monoclinic Co2La4Sn5 [C2/m]
functional: r2SCAN meta-GGA
logarithmic volume derivative of the magnetic moment: 0.82
inverse volume compressibility: 59.8 GPa

CrP2S7 [C2]
functional: r2SCAN+rVV10
logarithmic volume derivative of the magnetic moment: 0.28
inverse volume compressibility: 16.5 GPa

orthorhombic FeScZn [Imma]
functional: r2SCAN meta-GGA
logarithmic volume derivative of the magnetic moment: 1.09
inverse volume compressibility: 95.5 GPa

monoclinic AsCo2PZr4 [Pm]
functional: r2SCAN meta-GGA
logarithmic volume derivative of the magnetic moment: 5.11
inverse volume compressibility: 142 GPa

Ti4Mn3Au [P4/mmm]
functional: r2SCAN meta-GGA
logarithmic volume derivative of the magnetic moment: 6.32
inverse volume compressibility: 118 GPa

tetragonal Au2MoPd5 [I4/mmm]
functional: r2SCAN meta-GGA
logarithmic volume derivative of the magnetic moment: 3.35
inverse volume compressibility: 184 GPa

orthorhombic Co3GaGd3 [Cmcm]
functional: r2SCAN meta-GGA
logarithmic volume derivative of the magnetic moment: 0.33
inverse volume compressibility: 73.9 GPa

orthorhombic MgY3Zn [Cmcm]
functional: r2SCAN meta-GGA
logarithmic volume derivative of the magnetic moment: 0.28
inverse volume compressibility: 48.5 GPa